* diamond cubic Si, Mn_Si defect, charge -2, spin 5/2, about Td symmetry, nucleus: Si with 3 Si at 2.33 Å and 1 Mn at 2.43 Å, 2.43 Å from the atom with the most spin, mean of 4 alike: r2SCAN on HSE06 geometries ∫(ρ↑ − ρ↓) dV over the atom's Voronoi cell 0.042 electrons